DFT results

Formula; System; Theory; Remark; Result
an isolated pair of neutral He and Ca atoms; lowest electronic state found, relative to the separate atoms; scalar-relativistic r²SCAN; not checked against measurements; "potential energy of interaction with the atoms 0.25 Å apart 680.9 eV; potential energy of interaction with the atoms 0.3 Å apart 472.1 eV; potential energy of interaction with the atoms 0.35 Å apart 334.6 eV; potential energy of interaction with the atoms 0.4 Å apart 241.8 eV; potential energy of interaction with the atoms 0.45 Å apart 178.3 eV; potential energy of interaction with the atoms 0.5 Å apart 134.3 eV"
bromine–lutetium neutral-atom pair in isolation; lowest-lying state found, measured from the free-atom dissociation limit; scalar-relativistic CCSD(T); not checked against measurements; "potential energy of interaction with the atoms 1.4 Å apart 37.09 eV; potential energy of interaction with the atoms 1.5 Å apart 23.63 eV; potential energy of interaction with the atoms 1.6 Å apart 14.38 eV; potential energy of interaction with the atoms 1.8 Å apart 3.437 eV; potential energy of interaction with the atoms 2 Å apart -1.831 eV; potential energy of interaction with the atoms 2.2 Å apart -4.180 eV"
an isolated pair of neutral P and Os atoms; lowest electronic state found, relative to the separate atoms; scalar-relativistic Hartree-Fock; not checked against measurements; "potential energy of interaction with the atoms 0.6 Å apart 881.9 eV; potential energy of interaction with the atoms 0.7 Å apart 522.5 eV; potential energy of interaction with the atoms 0.8 Å apart 321.4 eV"
indium–tellurium neutral-atom pair in isolation; lowest-lying state found, measured from the free-atom dissociation limit; scalar-relativistic CCSD(T); not checked against measurements; "potential energy of interaction with the atoms 0.9 Å apart 467.9 eV; potential energy of interaction with the atoms 1 Å apart 296.4 eV; potential energy of interaction with the atoms 1.1 Å apart 188.0 eV; potential energy of interaction with the atoms 1.2 Å apart 120.2 eV; potential energy of interaction with the atoms 1.3 Å apart 77.79 eV; potential energy of interaction with the atoms 1.4 Å apart 50.73 eV"
an isolated pair of neutral Li and Xe atoms; lowest electronic state found, relative to the separate atoms; scalar-relativistic CCSD(T); not checked against measurements; "potential energy of interaction with the atoms 1 Å apart 46.63 eV; potential energy of interaction with the atoms 1.1 Å apart 33.58 eV; potential energy of interaction with the atoms 1.2 Å apart 24.38 eV; potential energy of interaction with the atoms 1.3 Å apart 17.67 eV; potential energy of interaction with the atoms 1.4 Å apart 12.73 eV; potential energy of interaction with the atoms 1.5 Å apart 9.107 eV"
chromium–tin neutral-atom pair in isolation; lowest-lying state found, measured from the free-atom dissociation limit; scalar-relativistic r²SCAN; not checked against measurements; "potential energy of interaction with the atoms 2.2 Å apart -0.420 eV; potential energy of interaction with the atoms 2.4 Å apart -1.071 eV"
an isolated pair of neutral Al and Ar atoms; lowest electronic state found, relative to the separate atoms; scalar-relativistic LDA; not checked against measurements; "potential energy of interaction with the atoms 1.5 Å apart 10.19 eV; potential energy of interaction with the atoms 1.6 Å apart 6.881 eV; potential energy of interaction with the atoms 1.8 Å apart 3.209 eV; potential energy of interaction with the atoms 2 Å apart 1.514 eV; potential energy of interaction with the atoms 2.2 Å apart 0.686 eV; potential energy of interaction with the atoms 2.4 Å apart 0.266 eV"
chlorine–manganese neutral-atom pair in isolation; lowest-lying state found, measured from the free-atom dissociation limit; scalar-relativistic Hartree-Fock; not checked against measurements; "potential energy of interaction with the atoms 1.1 Å apart 48.53 eV; potential energy of interaction with the atoms 1.2 Å apart 32.60 eV; potential energy of interaction with the atoms 1.3 Å apart 21.92 eV; potential energy of interaction with the atoms 1.4 Å apart 14.50 eV; potential energy of interaction with the atoms 1.5 Å apart 9.094 eV; potential energy of interaction with the atoms 1.6 Å apart 4.798 eV"
germanium–molybdenum neutral-atom pair in isolation; lowest-lying state found, measured from the free-atom dissociation limit; scalar-relativistic PBE0; not checked against measurements; "potential energy of interaction with the atoms 0.3 Å apart 8503.9 eV; potential energy of interaction with the atoms 0.35 Å apart 5720.8 eV; potential energy of interaction with the atoms 0.4 Å apart 3956.1 eV; potential energy of interaction with the atoms 0.45 Å apart 2843.8 eV; potential energy of interaction with the atoms 0.5 Å apart 2097.1 eV; potential energy of interaction with the atoms 0.6 Å apart 1103.9 eV"
technetium–ruthenium neutral-atom pair in isolation; lowest-lying state found, measured from the free-atom dissociation limit; scalar-relativistic Hartree-Fock; not checked against measurements; "potential energy of interaction with the atoms 1.3 Å apart 41.67 eV; potential energy of interaction with the atoms 1.4 Å apart 25.47 eV; potential energy of interaction with the atoms 1.5 Å apart 15.99 eV; potential energy of interaction with the atoms 1.6 Å apart 10.69 eV; potential energy of interaction with the atoms 1.8 Å apart 6.326 eV; potential energy of interaction with the atoms 2 Å apart 3.320 eV"
helium–rubidium neutral-atom pair in isolation; lowest-lying state found, measured from the free-atom dissociation limit; scalar-relativistic LDA; not checked against measurements; "potential energy of interaction with the atoms 0.7 Å apart 75.84 eV; potential energy of interaction with the atoms 0.8 Å apart 50.35 eV; potential energy of interaction with the atoms 0.9 Å apart 34.89 eV; potential energy of interaction with the atoms 1 Å apart 24.75 eV; potential energy of interaction with the atoms 1.1 Å apart 17.72 eV; potential energy of interaction with the atoms 1.2 Å apart 12.67 eV"
neon–rubidium neutral-atom pair in isolation; lowest-lying state found, measured from the free-atom dissociation limit; scalar-relativistic CCSD(T); not checked against measurements; potential energy of interaction with the atoms 3 Å apart 0.086 eV
scandium–mercury neutral-atom pair in isolation; lowest-lying state found, measured from the free-atom dissociation limit; scalar-relativistic r²SCAN; not checked against measurements; "potential energy of interaction with the atoms 2.2 Å apart 1.335 eV; potential energy of interaction with the atoms 2.4 Å apart 0.391 eV; potential energy of interaction with the atoms 2.6 Å apart 0.014 eV; potential energy of interaction with the atoms 2.8 Å apart -0.147 eV"
chlorine–vanadium neutral-atom pair in isolation; lowest-lying state found, measured from the free-atom dissociation limit; scalar-relativistic LDA; not checked against measurements; "potential energy of interaction with the atoms 0.5 Å apart 823.2 eV; potential energy of interaction with the atoms 0.6 Å apart 487.9 eV; potential energy of interaction with the atoms 0.7 Å apart 299.3 eV; potential energy of interaction with the atoms 0.8 Å apart 178.7 eV; potential energy of interaction with the atoms 0.9 Å apart 106.8 eV; potential energy of interaction with the atoms 1 Å apart 66.03 eV"
an isolated pair of neutral Zn and Tc atoms; lowest electronic state found, relative to the separate atoms; scalar-relativistic ωB97M-V; not checked against measurements; "potential energy of interaction with the atoms 2.2 Å apart 0.544 eV; potential energy of interaction with the atoms 2.4 Å apart 0.019 eV"
silicon–zinc neutral-atom pair in isolation; lowest-lying state found, measured from the free-atom dissociation limit; scalar-relativistic LDA; not checked against measurements; "potential energy of interaction with the atoms 0.5 Å apart 813.9 eV; potential energy of interaction with the atoms 0.6 Å apart 475.3 eV; potential energy of interaction with the atoms 0.7 Å apart 274.7 eV; potential energy of interaction with the atoms 0.8 Å apart 159.1 eV; potential energy of interaction with the atoms 0.9 Å apart 95.54 eV; potential energy of interaction with the atoms 1 Å apart 59.80 eV"